When IrSi₂Zr (Cmcm, no. 63) is calculated with r2SCAN meta-GGA, the elastic constant (C11) is 176 GPa, the elastic constant (C12) is 146 GPa, the elastic constant (C13) is 156 GPa, the elastic constant (C22) is 284 GPa, the elastic constant (C23) is 178 GPa and the elastic constant (C33) is 232 GPa.
When CN₂O₄Pr₂Si (P1̄, no. 2) is calculated with r2SCAN meta-GGA, the elastic constant (C45) is 3.6 GPa, the elastic constant (C46) is 5.5 GPa and the elastic constant (C56) is 9.6 GPa.
We ran r2SCAN+rVV10 on Ba₂MgS₃ (Pnma, no. 62) and found that its elastic constant (C44) is 28.0 GPa, its elastic constant (C55) is 27.2 GPa and its elastic constant (C66) is 34.2 GPa.
When LiAg2Ge (Fm-3m) is calculated with r2SCAN meta-GGA, the elastic constant (C11) is 85.9 GPa, the elastic constant (C12) is 71.0 GPa and the elastic constant (C44) is 52.0 GPa.
When K2Ni(H2P2O7)2·2H2O (P-1) is calculated with r2SCAN+U, the elastic constant (C45) is 0.0 GPa, the elastic constant (C46) is 0.4 GPa and the elastic constant (C56) is 1.9 GPa.
We ran r2SCAN+U on alpha-LFP and found that its elastic constant (C44) is 43.2 GPa, its elastic constant (C55) is 52.4 GPa and its elastic constant (C66) is 44.9 GPa.
We ran r2SCAN meta-GGA on AlCa₅Ga₂ (I4/mcm, no. 140) and found that its elastic constant (C11) is 49.4 GPa, its elastic constant (C12) is 27.9 GPa, its elastic constant (C13) is 23.2 GPa, its elastic constant (C33) is 46.5 GPa, its elastic constant (C44) is 26.0 GPa and its elastic constant (C66) is 34.1 GPa.
We ran r2SCAN meta-GGA on Sm2Rh3Ge5 (Ibam) and found that its elastic constant (C11) is 213 GPa, its elastic constant (C12) is 109 GPa, its elastic constant (C13) is 103 GPa, its elastic constant (C22) is 217 GPa, its elastic constant (C23) is 105 GPa and its elastic constant (C33) is 159 GPa.
We ran r2SCAN meta-GGA on Ce₂Mg₁₇Ru₄ (I4̄2m, no. 121) and found that its elastic constant (C11) is 113 GPa, its elastic constant (C12) is 34.7 GPa, its elastic constant (C13) is 28.4 GPa, its elastic constant (C33) is 99.2 GPa, its elastic constant (C44) is 31.6 GPa and its elastic constant (C66) is 33.2 GPa.
When ScY (Pmma, no. 51) is calculated with r2SCAN meta-GGA, the elastic constant (C11) is 91.3 GPa, the elastic constant (C12) is 20.1 GPa, the elastic constant (C13) is 23.8 GPa, the elastic constant (C22) is 89.8 GPa, the elastic constant (C23) is 34.7 GPa and the elastic constant (C33) is 89.0 GPa.
When As₃In₄Te (I4̄2m, no. 121) is calculated with r2SCAN+rVV10, the elastic constant (C11) is 57.6 GPa, the elastic constant (C12) is 39.7 GPa, the elastic constant (C13) is 40.8 GPa, the elastic constant (C33) is 60.3 GPa, the elastic constant (C44) is 9.2 GPa and the elastic constant (C66) is 9.9 GPa.
When GaY₂Zn₇ (P4̄m2, no. 115) is calculated with r2SCAN meta-GGA, the elastic constant (C11) is 136 GPa, the elastic constant (C12) is 51.1 GPa, the elastic constant (C13) is 69.6 GPa, the elastic constant (C33) is 126 GPa, the elastic constant (C44) is 48.2 GPa and the elastic constant (C66) is 41.0 GPa.
We ran r2SCAN meta-GGA on PdRhSn₄ (P4/mmm, no. 123) and found that its elastic constant (C11) is 144 GPa, its elastic constant (C12) is 79.3 GPa, its elastic constant (C13) is 78.0 GPa, its elastic constant (C33) is 139 GPa, its elastic constant (C44) is 33.8 GPa and its elastic constant (C66) is 31.1 GPa.
When Al₂NiTm (Cmcm, no. 63) is calculated with r2SCAN meta-GGA, the elastic constant (C44) is 75.2 GPa, the elastic constant (C55) is 113 GPa and the elastic constant (C66) is 62.8 GPa.
We ran r2SCAN meta-GGA on Ga₄Nb₃Zr₂ (P2₁/c, no. 14) and found that its elastic constant (C46) is 0.2 GPa.
When orthorhombic manganese phosphide is calculated with r2SCAN meta-GGA, the elastic constant (C11) is 286 GPa, the elastic constant (C12) is 41.2 GPa, the elastic constant (C13) is 41.7 GPa, the elastic constant (C22) is 185 GPa, the elastic constant (C23) is 39.8 GPa and the elastic constant (C33) is 252 GPa.